the Ti-doped Σ5 (310)[001] symmetric tilt grain boundary in bcc W (solute in place of W, solute density per area 1.26 nm⁻²) was studied in PBEsol + spin-orbit coupling + Landauer transport (remark: the same calculation in r2SCAN missed its lab check on pure metals' clean boundaries; the solute hardly binds there; the solute's site lies off the boundary plane; may not be converged), where its specific resistance added to the clean boundary's equals 0.090 fΩ m², its specific resistance equals 1.33 fΩ m², its mean electron reflection probability equals 51.7 % and its Landauer conductance per area equals 0.3895 ×10¹⁵ S/m².

titanium at a Σ3 (112)[1$\bar{1}$0] symmetrical tilt grain boundary in face-centered cubic iridium (solute in place of Ir, solute density per area 5.52 nm⁻²) was studied in LAK + Landauer transport (remark: the same calculation in r2SCAN missed its lab check on pure metals' clean boundaries; the solute hardly binds there; the solute's site lies off the boundary plane; may not be converged), where its specific resistance added to the clean boundary's equals 0.397 fΩ m², its specific resistance equals 1.00 fΩ m², its mean electron reflection probability equals 66.3 % and its Landauer conductance per area equals 0.6628 ×10¹⁵ S/m².